Simulation summary

Within r²SCAN, Ti5Si3 in P63/mcm (Mn5Si3-type structure, in shear on (01-10) along [0001], other stresses relaxed) is found to have a true stress in shear at 1.4% strain of 1.43 GPa, a true stress in shear at 3.5% strain of 3.56 GPa, a true stress in shear at 7% strain of 6.97 GPa, a true stress in shear at 10.5% strain of 10.2 GPa, a true stress in shear at 14% strain of 13.1 GPa and a true stress in shear at 17.5% strain of 15.7 GPa. Within RPBE, tungsten in Pm-3n, cubic (A15 phase, pure shear stress on the (001) plane in the [010] direction) is found to have a true stress in shear at 42% strain of 20.3 GPa. tantalum trialuminide in I4/mmm, tetragonal (D0₂₂ structure, P = 8 GPa held constant, shear system (001)[010], other stresses relaxed, stress and strain taken relative to the state at pressure) was studied in PBEsol (remark: past the first instability in r2SCAN), where its true stress in shear at 24.5% strain equals 21.2 GPa, its true stress in shear at 28% strain equals 21.8 GPa, its true stress in shear at 29.8% strain equals 21.6 GPa, its true stress in shear at 30.6% strain equals 21.5 GPa and its true stress in shear at 31.5% strain equals 20.6 GPa. cadmium telluride in F-43m, cubic (under (110)[1-10] shear, all other stress components relaxed) was studied in r²SCAN (remark: past the first instability in r2SCAN), where its true stress in shear at 49% strain equals 2.99 GPa, its true stress in shear at 52.5% strain equals 3.22 GPa, its true stress in shear at 56% strain equals 3.39 GPa, its true stress in shear at 59.5% strain equals 3.44 GPa, its true stress in shear at 61.3% strain equals 3.40 GPa and its true stress in shear at 63% strain equals 3.27 GPa. CoSi2 in Fm-3m (fluorite-type structure, in shear on (110) along [1-10], other stresses relaxed) was studied in r²SCAN (remark: past the first instability in r2SCAN), where its true stress in shear at 21% strain equals 11.3 GPa, its true stress in shear at 24.5% strain equals 13.3 GPa, its true stress in shear at 28% strain equals 15.3 GPa, its true stress in shear at 31.5% strain equals 18.2 GPa, its true stress in shear at 35% strain equals 21.0 GPa and its true stress in shear at 38.5% strain equals 23.8 GPa. cadmium sulphide in F-43m, cubic (under (111)[11-2] shear, all other stress components relaxed) was studied in RPBE, where its true stress in shear at 42% strain equals 2.72 GPa, its true stress in shear at 45.5% strain equals 2.85 GPa, its true stress in shear at 49% strain equals 2.92 GPa, its true stress in shear at 52.5% strain equals 2.88 GPa and its true stress in shear at 56% strain equals 2.48 GPa. magnesium aluminum oxide in Fd-3m, cubic (spinel structure, shear on (111) along [-1-12], other stresses relaxed) was studied in RPBE (remark: past the first instability in r2SCAN), where its true stress in shear at 24.5% strain equals 16.3 GPa, its true stress in shear at 28% strain equals 17.1 GPa, its true stress in shear at 31.5% strain equals 17.1 GPa, its true stress in shear at 33.2% strain equals 16.9 GPa and its true stress in shear at 35% strain equals 16.5 GPa. An ordered alloy with Te substituting for 1 of 16 Si atoms in silicon in Fd-3m, cubic (electrically neutral R3m cell of Si15Te, shear loading along [11-2] on (111), fully relaxed apart from the imposed shear) was studied in PBEsol (remark: the cell distorts with no load, and only one orientation of that was followed; a metastable form, as the cell has a lower one with no load), where its true stress in shear at 1.4% strain equals 0.44 GPa, its true stress in shear at 3.5% strain equals 1.03 GPa, its true stress in shear at 7% strain equals 1.92 GPa, its true stress in shear at 8.8% strain equals 2.26 GPa, its true stress in shear at 9.6% strain equals 2.38 GPa and its true stress in shear at 10.5% strain equals 2.45 GPa. ruthenium(IV) oxide in P42/mnm, tetragonal (rutile-type structure, shear on (010) along [001], other stresses relaxed) was studied in PBEsol, where its true stress in shear at 1.4% strain equals 1.61 GPa, its true stress in shear at 3.5% strain equals 4.05 GPa, its true stress in shear at 7% strain equals 8.08 GPa, its true stress in shear at 10.5% strain equals 12.1 GPa, its true stress in shear at 14% strain equals 16.0 GPa and its true stress in shear at 17.5% strain equals 19.9 GPa. trimolybdenum silicide in Pm-3n, cubic (Cr3Si-type, (001)[010] shear, other stress components relaxed) was studied in PBEsol, where its true stress in shear at 1.4% strain equals 1.63 GPa, its true stress in shear at 3.5% strain equals 4.07 GPa, its true stress in shear at 7% strain equals 8.13 GPa, its true stress in shear at 10.5% strain equals 12.0 GPa, its true stress in shear at 14% strain equals 15.5 GPa and its true stress in shear at 17.5% strain equals 18.3 GPa. Within RPBE, an ordered alloy with Sb on 1 of 8 N sites in AlN in P63mc (wurtzite structure, neutral Al8N7Sb cell of symmetry P3m1, in shear on (10-10) along [-12-10], other stresses relaxed) is found to have a true stress in shear at 1.4% strain of 1.12 GPa, a true stress in shear at 3.5% strain of 2.78 GPa, a true stress in shear at 7% strain of 5.32 GPa, a true stress in shear at 10.5% strain of 7.31 GPa, a true stress in shear at 14% strain of 8.33 GPa and a true stress in shear at 16.2% strain of 8.36 GPa. SiC in P63mc (wurtzite structure, in shear on (0001) along [1-100], other stresses relaxed) was studied in RPBE, where its true stress in shear at 21% strain equals 26.5 GPa, its true stress in shear at 24.5% strain equals 29.1 GPa, its true stress in shear at 28% strain equals 31.2 GPa, its true stress in shear at 31.5% strain equals 32.2 GPa, its true stress in shear at 33.2% strain equals 32.2 GPa and its true stress in shear at 35% strain equals 29.7 GPa. Within RPBE, strontium fluoride in Fm-3m, cubic (fluorite structure, (001)[100] shear, other stress components relaxed) is found to have a true stress in shear at 21% strain of 4.59 GPa and a true stress in shear at 24.5% strain of 5.18 GPa. Within PBEsol, niobium metal in Im-3m, cubic (under (110)[001] shear, all other stress components relaxed) is found to have a true stress in shear at 14% strain of 3.92 GPa, a true stress in shear at 17.5% strain of 5.92 GPa, a true stress in shear at 21% strain of 8.37 GPa, a true stress in shear at 24.5% strain of 10.9 GPa, a true stress in shear at 28% strain of 13.3 GPa and a true stress in shear at 31.5% strain of 15.4 GPa. Within r²SCAN, quicklime in Fm-3m, cubic (under (111)[11-2] shear, all other stress components relaxed) (remark: past the first instability in r2SCAN) is found to have a true stress in shear at 21% strain of 16.4 GPa, a true stress in shear at 24.5% strain of 18.2 GPa, a true stress in shear at 28% strain of 19.7 GPa, a true stress in shear at 31.5% strain of 20.8 GPa, a true stress in shear at 35% strain of 21.7 GPa and a true stress in shear at 38.5% strain of 22.2 GPa. Within PBEsol, hafnium mononitride in Fm-3m, cubic (under (110)[1-10] shear, all other stress components relaxed) (remark: past the first instability in r2SCAN) is found to have a true stress in shear at 10.5% strain of 24.6 GPa, a true stress in shear at 14% strain of 27.7 GPa, a true stress in shear at 16.3% strain of 28.1 GPa, a true stress in shear at 17.5% strain of 28.1 GPa, a true stress in shear at 19.2% strain of 27.4 GPa and a true stress in shear at 21% strain of 27.0 GPa. indium(III) antimonide in F-43m, cubic (under (111)[11-2] shear, all other stress components relaxed) was studied in RPBE, where its true stress in shear at 1.4% strain equals 0.21 GPa, its true stress in shear at 3.5% strain equals 0.51 GPa, its true stress in shear at 7% strain equals 0.97 GPa, its true stress in shear at 10.5% strain equals 1.36 GPa, its true stress in shear at 14% strain equals 1.69 GPa and its true stress in shear at 17.5% strain equals 1.96 GPa. FeAl in Pm-3m (in shear on (110) along [001], other stresses relaxed) was studied in r²SCAN (remark: a lower, probably false magnetic state was set aside; run without spin, though a magnetic state lies lower at the highest stress; past the first instability in r2SCAN), where its true stress in shear at 17.5% strain equals 21.9 GPa, its true stress in shear at 21% strain equals 23.4 GPa, its true stress in shear at 24.5% strain equals 24.0 GPa, its true stress in shear at 28% strain equals 24.1 GPa, its true stress in shear at 31.5% strain equals 23.7 GPa and its true stress in shear at 35% strain equals 22.9 GPa. Within RPBE, IrO2 in P42/mnm (rutile-type structure, in shear on (110) along [001], other stresses relaxed) is found to have a true stress in shear at 21% strain of 20.6 GPa, a true stress in shear at 24.5% strain of 23.2 GPa and a true stress in shear at 28% strain of 25.3 GPa.